## clean Ir(111), O atom (bonded to C and Ti, and to Ir of the surface; one of 3 alike) of intact adsorbed Ti(OiPr)4, areal coverage of 0.63 per square nanometer
r²SCAN ΔSCF on r²SCAN+rVV10 geometries results
remark: its lab check passed, but had no case like this
O 1s core-level binding energy (CLBE, Fermi-level reference, aligned to one measured peak): 531.38 eV

## a-La₂Si₂O₇, reaction Si-O + H2 → Si-H + H-O of one molecule with one Si-O bond, in the product, for one typical 1.61 Å Si–O bond, with the attacked Si bonded to 4 O and the leaving O to 1 Si and 2 La at 100° and 143° to the bond
r²SCAN+rVV10 results
remark: a learned potential made the glass; other bonds change too; the attacked bond doesn't fully break
Bader charge on the attacked Si atom: 3.14 e
QTAIM charge of the leaving O atom: -1.50 e
net atomic charge of the molecule's attacking H from Bader analysis: -0.67 e
Bader charge on the transferred H atom: 0.66 e

## monoclinic IGZO (InGaZnO₄) (space group No. 10), Zn antisite on the Ga site complexed with a Hf-for-In substitution, Ga and Zn ordered in rows, charge +1, spin 1/2, on the In site with 6 O at a mean 2.19 Å, about Cs symmetry, nucleus: Ga with 5 O at 1.88 to 1.99 Å, 1.94 Å from the atom with the most spin
DD-PBE0 on HSE06 geometries results
remark: the isotropic part lacks core polarization
⁶⁹Ga isotropic hyperfine coupling: -66.8 MHz
dipolar hyperfine coupling T(⁶⁹Ga) (A∥ = A_iso + 2T): 1.09 MHz

## a-InZnO (In:Zn = 5:1), In atom (bonded to 6 O; 3.23 Å from the defect) at an O vacancy (charge +2; the missing O was bonded to 1 In and 2 Zn; nearest metals In at 2.2 Å, Zn at 2.3 Å, Zn at 2.5 Å, In at 3.2 Å and In at 3.7 Å)
r2SCAN meta-GGA results
remark: such values missed their lab check, which had only other elements; a learned potential made the glass
¹¹⁵In quadrupole coupling C_Q (eQV_zz/h): -228 MHz
EFG tensor asymmetry: 0.70

## α-cristobalite SiO2(101) with 4.9 single silanols per nm², surface O atom (bonded to H and Si, and to Al of the adsorbate; donating an H bond to Cl; 0.3 Å above the adsorbate-free surface's top heavy atom) beside intact adsorbed [AlMe2Cl]2, coverage 0.61 per nm²
PBEsol ΔSCF on r²SCAN+rVV10 geometries results
remark: its lab check passed, but had no case like this; partly dissociated, with a bond stretched by over 18%
O 1s BE (vs. E_vac of the adsorbate-free surface, one-point calibration to experiment): 539.25 eV
ΔBE(O 1s) vs. the substrate peak: 1.30 eV

## hydroxylated m-HfO₂(1̄11) slab carrying 2.3 terminal OH, 2.3 bridging OH and 2.3 H₂O per square nanometre, reaction O-H* + Hf(NEtMe)4 → O-Hf(NEtMe)3* + HNEtMe (first ligand exchange), A_cell = 1.31 nm²
r²SCAN+rVV10 results
remark: other bonds change too
theoretical HOMO–LUMO gap of the thin slab after reaction (including surface states, any gaseous by-product removed): 3.72 eV

## cubic osmium monosilicide (OsSi) (space group No. 221), freestanding 2.97 nm (111) film, atomic layers: 35, termination: Si on both faces
r2SCAN meta-GGA results
remark: this method missed its lab check on elements' work functions
Φ: 5.11 eV

## a-GaZnO (Ga:Zn = 1:1), O atom (bonded to 2 Ga and 1 Zn; to 2 Ga and 2 Zn without the defect; 3.32 Å from the defect) at interstitial H (charge -1; as H on metal; nearest metals Zn at 1.7 Å, Zn at 1.7 Å, Ga at 3.1 Å, Ga at 3.2 Å and Ga at 3.4 Å)
r2SCAN meta-GGA results
remark: such values missed their lab check; a learned potential made the glass; usually not the lowest form at this charge
¹⁷O QCC (C_Q): 3.51 MHz
EFG tensor asymmetry: 0.56

## S diffusion along the coincidence interface of Rh(111) with N-terminated TiN(111), matched at 16:13 surface cells, rotated by 13.9°, TiN strained by -0.4% and -0.4%
RPBE results
remark: the same calculation in r2SCAN missed its lab check; an idealized interface
energy barrier for migration along [1̄01] of the pair formed by S on a Rh site and a Rh vacancy: 1.36 eV
energy barrier for migration along [12̄1] of the pair formed by S on a Rh site and a Rh vacancy: 1.36 eV

## MoO₂Br₂(a) → MoO₂Br(a) + Br(a) on the Mo(110) surface with a preadsorbed zinc density of 14.3 atoms/nm², slab cell with a surface area of 1.12 nm²
harmonic transition-state theory on optB88-vdW//rev-vdW-DF2 results
remark: the same calculation in rev-vdW-DF2 missed its lab check on clean surfaces' barriers; may be too fast, as any rise to the separated fragments isn't counted
log10(k1/s⁻¹), forward step, T = 200 °C: 12.3
log10(k1/s⁻¹), forward step, T = 300 °C: 12.3
log10(k1/s⁻¹), forward step, T = 400 °C: 12.4

## clean p(2×2)-reconstructed Si₀.₅Ge₀.₅(100) surface with asymmetric dimers, C atom (bonded to 2 O, and to Ge of the surface) of intact adsorbed CO2, areal coverage of 0.82 per square nanometer
PBEsol ΔSCF on r²SCAN+rVV10 geometries results
remark: one random arrangement of the alloy; less sure, as electrons probably drifted into a level that the hole pulls down
C 1s BE (vs. E_vac of the adsorbate-free surface, one-point calibration to experiment): 291.95 eV

## clean Cu₂O(111), N atom (in H8NSi3; bonded to 3 Si) of reacted trisilylamine (split into H8NSi3 (on Cu and O) and H (on Cu)), areal coverage of 0.81 per square nanometer
PBEsol ΔSCF on r²SCAN+rVV10 geometries results
remark: not checked against measurements; another termination may be more stable; the surface is metastable, as it has a lower form; other products may be lower
nitrogen 1s core-electron binding energy shift (ΔCEBE) from N bonded to 3 Si in gaseous SiH₃(NSi₂H₆): -0.68 eV